Compound, Functional, Rate of change of the band gap with pressure [meV/GPa], Calculated dE_g/d ln V [eV], Calculated logarithmic volume derivative of the minimum direct bandgap [eV], d(log moment)/d(log volume), Bulk modulus [GPa]
olivine-type LiCoAsO4, r²SCAN+U, -10.6, 0.99, 0.99, 0.04, 93.1